Calculated properties

PET-MAD-S 1.6 (machine-learned potential) gives columbium [Fd3̄m, cubic] a Debye temperature ΘD from the average sound velocity of 292.8 K. Experiment gives Nb (Im-3m) a Debye temperature of 277 K (low-temperature limit). GGA-PBEsol predicts that Rb₃ReO₄ [Imm2, orthorhombic] (-1.2% uniaxial strain parallel to [001]) has a cell volume per atom of 21.6 Å³ per atom. r²SCAN predicts that TaMnNiRh [I4̄m2, tetragonal] has a magnetic moment of 0.00 Bohr magnetons per atom. HSE12 predicts that ZnSc2O [R-3m] has a single-crystal elastic constant C13 of 64.98 GPa, a single-crystal elastic constant C33 of 186.5 GPa, a single-crystal elastic constant C44 of 85.93 GPa, a VRH Poisson's ratio of 0.223, a speed of sound (longitudinal, polycrystalline) of 6.702 km s⁻¹ and a transverse elastic wave velocity in the polycrystal of 4.002 km s⁻¹. GGA-PBEsol predicts that URhGa5 [P4/mmm] (+0.8% uniaxial strain along [100]) has a minimum optical phonon frequency ω_min at the Γ point (imaginary modes negative) of 99.89 cm-1. SCAN+rVV10 predicts that Ti₂Mn₂Ir₂AlGe [P4̄m2, tetragonal] (remark: doubtful: it includes the strain energy of another functional's geometry) has a ΔEf of -0.77 eV per atom. PET-MAD-S 1.6 (machine-learned potential) predicts that PdTaF6 [Fm-3m] (at 4 GPa) has a cell volume per atom of 18.1 Å³ per atom. r²SCAN predicts that Ag₂SiS₃ [P2₁/c, monoclinic] (+1% (001) biaxial strain) has a maximum first-shell bond length around sulfur of 2.180 angstrom and a perpendicular strain ε⊥ along the (001) normal of -1.215 %.